Computed values

PBE+D3(BJ) predicts that a sheet of In3Ga3Se5Te (Cm, no. 8) (thickness 1 layer) (remark: doubtful) has an ionization energy of 5.7 eV. HSE06@PBE predicts that the (100) surface of matlockite-type BaHCl (4.3 Å thick) has an ionization energy of 6.1 eV. GGA-PBE predicts that the (001) surface of orthorhombic LaScO3 (Pnma) (11.4 Å film) has an ionization energy of 5.5 eV. GGA-PBE predicts that the (010) surface of CdZnO2 (Pmc2_1, no. 26) (18.2 Å thick) has an ionization energy of 5.5 eV. rSCAN gives the (11-20) surface of SnGe2SeTe2 (P3m1, no. 156) (6.3 Å thick) an ionization energy of 4.8 eV. HSE06@PBE predicts that the (11-20) surface of Na3YCl6 (R-3) (14.1 Å film) has an ionization energy of 8.1 eV. PBE+D3(BJ)+U gives the (110) surface of B3 ZnO (4.9 Å thick) an ionization energy of 6.2 eV. Measurements on ZnO (P63mc) find an ionisation energy of 7.4 eV. GGA-PBEsol gives a sheet of Pb3Br4Cl2 an ionization energy of 7.3 eV. HSE06@PBE predicts that the (110) surface of CsI (Fm-3m, no. 225) (13.5 Å thick) has an ionization energy of 5.8 eV. As measured, CsI (Pm-3m) has an ionisation energy of 6.45 eV (photoelectric threshold). LDA+U gives a sheet of Cr2F3Cl3 (R3) (1 layer) (remark: doubtful) an ionization energy of 7.2 eV. PBE+D3(BJ) gives the (11-20) surface of Cd3Hg2S3Se2 (R3m, no. 160) (8.6 Å thick) an ionization energy of 5.6 eV. PBE0@PBE predicts that the (11-20) surface of GaAlN2 (P3m1, no. 156) (6.3 Å thick) has an ionization energy of 7.1 eV.